Simulation summary

[MACE-MPA-0 (machine-learned potential)] H2Al2SO3, neutral S vacancy defect in a sheet, 32-atom cell, from the pure elements: defect formation enthalpy ΔHf = 0.72 eV
[SevenNet-l3i5 (machine-learned potential)] WSeTe, neutral Se vacancy in a sheet, 36-atom cell, from the pure elements: defect formation enthalpy ΔHf = 2.42 eV
[SevenNet-l3i5 (machine-learned potential)] CaCd2Sb2 [P-3m1], neutral Cd vacancy defect, 30-atom cell, from the pure elements: defect formation enthalpy ΔHf = 0.73 eV
[AM05] ilmenite-type sodium niobate [R-3], neutral Nb vacancy defect, 40-atom cell, from the pure elements (remark: doubtful: it includes the strain energy of another functional's geometry): defect formation enthalpy ΔHf = 17.25 eV
[LDA] TaMoSSe3 [P3m1], neutral Mo vacancy defect, 24-atom cell, from the pure elements (remark: doubtful: it includes the strain energy of another functional's geometry): defect formation enthalpy ΔHf = 5.78 eV
[PBE] Hf6ZrTiC2N6 [Pm], neutral C vacancy defect (site 1 of 2), 32-atom cell, from the pure elements: defect formation enthalpy ΔHf = 1.98 eV
[PBE+D3(BJ)] W2S3Se [P3m1], neutral W interstitial, under +1% of biaxial strain in the (0001) plane, 24-atom cell, from the pure elements (remark: doubtful: the cells may differ in a second way, such as a distortion that only some of them made, so their differences needn't come from the stated change): defect formation enthalpy ΔHf = 4.03 eV
[r2SCAN] Mg2HgSeTe2 [I-4m2], neutral Mg vacancy defect, under +2.4% of biaxial strain in the (001) plane (on the ordered crystal's own axes), 30-atom cell, from the pure elements (remark: doubtful: it includes the strain energy of another functional's geometry): defect formation enthalpy ΔHf = 4.25 eV
[PBEsol] gallium telluride, neutral Te antisite on the Ga site (site 2 of 3) in a sheet, 36-atom cell, Te-rich: defect formation enthalpy ΔHf = 1.43 eV
[PET-OMat-S (machine-learned potential)] MgZn2O3 [P2/m], neutral Zn vacancy (site 3 of 3), 48-atom cell, from the pure elements: defect formation enthalpy ΔHf = 3.72 eV
[PBE] LuScSi2O7 [C2], neutral Lu interstitial, 33-atom cell, from the pure elements (remark: doubtful: it includes the strain energy of another functional's geometry): defect formation enthalpy ΔHf = 4.02 eV
[PBE+D3(BJ)] InGaSeTe [P3m1], neutral Te vacancy defect (next to 3 Ga), 32-atom cell, from the pure elements: defect formation enthalpy ΔHf = 2.57 eV
[Tersoff (force field)] BC8 germanium, neutral lattice vacancy, 32-atom cell, from the pure elements: defect formation enthalpy ΔHf = 1.89 eV; vs measured: Ge (Fd-3m): vacancy formation energy 2 eV (quenching)
[LDA] RbNaH2O2 [Pm], neutral F interstitial, under +1% of biaxial strain in the (001) plane (on the ordered crystal's own axes), 36-atom cell, from the pure elements (remark: doubtful: it includes the strain energy of another functional's geometry): defect formation enthalpy ΔHf = -2.27 eV
[PET-OMAD-S (machine-learned potential)] Zr3CN2 [I4/mmm], neutral Zr vacancy defect (next to 4 C and 2 N), 30-atom cell, from the pure elements: defect formation enthalpy ΔHf = 6.13 eV
[PET-OMat-S (machine-learned potential)] hexagonal hafnium diboride, neutral B vacancy defect, 24-atom cell, Hf-rich: defect formation enthalpy ΔHf = 1.52 eV
[AM05] CaZn2Sb2 [P-3m1], neutral Zn vacancy, 30-atom cell, from the pure elements (remark: doubtful: it includes the strain energy of another functional's geometry): defect formation enthalpy ΔHf = 0.81 eV
[r2SCAN] SnGeSb2Te5 [Cm], neutral Te vacancy defect (site 4 of 5), 36-atom cell, from the pure elements (remark: doubtful: it includes the strain energy of another functional's geometry): defect formation enthalpy ΔHf = 1.51 eV
[r²SCAN+SOC] Nb2AsP [Imm2], neutral As antisite on the Nb site (next to 2 As and 4 P), 36-atom cell, from the pure elements (remark: doubtful: it includes the strain energy of another functional's geometry): defect formation enthalpy ΔHf = 4.13 eV
[MACE-MPA-0 (machine-learned potential)] Ge2Si5C [Pmm2], neutral Si vacancy defect (site 2 of 3), 32-atom cell, from the pure elements: defect formation enthalpy ΔHf = 1.15 eV
[r2SCAN] FeNi3B4 [Pm], neutral Fe vacancy defect, 32-atom cell, from the pure elements (remark: doubtful: it includes the strain energy of another functional's geometry): defect formation enthalpy ΔHf = 1.83 eV
[r2SCAN] GaAlNP [P3m1], neutral Ga antisite on the P site (next to 3 Al and 1 Ga), under +0.8% of biaxial strain in the (0001) plane, 32-atom cell, from the pure elements (remark: doubtful): defect formation enthalpy ΔHf = 2.77 eV
[PBE+D3] Ge3Si3N8 [Imm2], neutral Si vacancy defect (6-fold site), 28-atom cell, from the pure elements (remark: doubtful: it includes the strain energy of another functional's geometry): defect formation enthalpy ΔHf = 9.06 eV
[PBE] InGaNAs [R3m], neutral In antisite on the As site, 28-atom cell, from the pure elements: defect formation enthalpy ΔHf = 2.17 eV